{"compound": "W4Os8GaSn3", "space_group": "I4/mmm", "method": "DFT (PBEsol)", "remark": "doubtful: the cell and its end members may not have kept one structure", "energy of mixing ΔE_mix (reference states: WOs2Ga and WOs2Sn, both in space group P4/mmm) [meV per atom]": 10.54}